DFT results

r²SCAN+rVV10 predicts that an adsorbed aluminum cluster of 3 atoms on single-layer MoTe2 (energetically best arrangement flat on the substrate) has a shortest Al-Al distance in the cluster of 2.62 Å, a shortest bond length to surface Te of 2.75 Å, a total Bader charge of the cluster of 0.94 e, a m_s of the cluster (Hirshfeld, net) of 0.1 μB and an E_adh, frozen free-cluster reference (positive = bound) of 1.53 eV.